Simulation summary

| formula | case | method | remark | free surface segregation energy E_seg (bulk Mo substitutional reference, as-cleaved solute site, exothermic negative) [eV] |
|---|---|---|---|---|
| Cu segregated at the Σ9 (114)[11̄0] symmetric tilt grain boundary in bcc Mo | 0.84 nm² per solute atom | r2SCAN | not checked against measurements | -1.55 |